W4Ru (I4/m) / DFT (r2SCAN) / ρλ along the c-axis 6.061 10⁻¹⁶ Ω m²
W4Cu (I4/m) / DFT-PBEsol / ρλ along the c-axis 7.234 10⁻¹⁶ Ω m² / Voigt-Reuss-Hill Poisson ratio ν_VRH 0.363 / isotropic aggregate V_P 4.719 km/s / polycrystalline transverse sound velocity 2.190 km/s / Debye temperature from elastic wave velocities 297.5 K